{"formula": "gaseous Ge(dmae)2", "case": "name: bis(2-dimethylaminoethoxo)germanium", "xc": "binary-encounter-Bethe (BEB) theory on Hartree-Fock orbitals with an ωB97M-V threshold", "remark": "not checked against measurements", "⟨σ_ion v⟩ for Maxwellian electrons at kT_e = 2 eV [m³/s]": 1.1e-15, "⟨σ_ion v⟩ for Maxwellian electrons at kT_e = 3 eV [m³/s]": 6.9e-15, "⟨σ_ion v⟩ for Maxwellian electrons at kT_e = 5 eV [m³/s]": 4e-14, "⟨σ_ion v⟩ for Maxwellian electrons at kT_e = 10 eV [m³/s]": 2.1e-13}
{"formula": "hydrolytic scission of the Si–C bond of Si(OH)F2–CH3, a molecular model of low-k organosilicate glass, promoted by ethylenediamine (EDA) in water", "case": "3 extra explicit H2O, [etchant] = 1 M, associative pathway", "xc": "PBE0-D3(BJ)/SMD//B3LYP-D4", "remark": "this method missed its lab check; the change with temperature is unreliable", "lg(k/s⁻¹) per bond from Eyring theory at 80 °C and c(etchant) = 1 mol/L": -9.1}